| crystal | case | method | remark | result |
|---|---|---|---|---|
| clean (0001) surface of ruthenium | W atom (bonded to 6 F, and to Ru of the surface) of intact adsorbed WF6, at a coverage of 0.99/nm² | r²SCAN+rVV10 | - | shortest bond length W-F 1.86 Å; longest bond length W-F 2.14 Å; bond length W-Ru (to the surface) 2.42 Å; height above the adsorbate-free surface's top heavy atom 2.3 Å |
| amorphous Si3N4 with 4.3 NH2 and 4.3 NH per nm² | W atom (bonded to 6 F, and to 2 N of the surface) of intact adsorbed WF6, coverage 0.86 per nm² | r²SCAN+rVV10 | one small patch, and a learned potential made the glass; the surface is metastable, as it has a lower form; partly dissociated, with a bond stretched by over 18% | shortest bond length W-F 1.86 Å; longest bond length W-F 2.27 Å; shortest bond length W-N (to the surface) 2.18 Å; longest bond length W-N (to the surface) 2.31 Å; height above the adsorbate-free surface's top heavy atom 0.7 Å |
| OH-terminated amorphous SiO2 (4.1 OH nm⁻²) | W atom (in F3W; bonded to 3 F, and to 3 O of the surface) of the adsorbed product of the step O-H* + (O)2WF4* → (O)3WF3* + HF (earlier: WF6 binds at O-H and loses F as HF, then the grafted group loses F as HF to another O-H), at a coverage of 0.69/nm² | r²SCAN+rVV10 | one small patch, and a learned potential made the glass; the surface is metastable, as it has a lower form; the product may have lower forms | shortest bond length W-F 1.84 Å; longest bond length W-F 1.88 Å; shortest bond length W-O (to the surface) 1.88 Å; longest bond length W-O (to the surface) 1.91 Å; height above the adsorbate-free surface's top heavy atom -0.3 Å |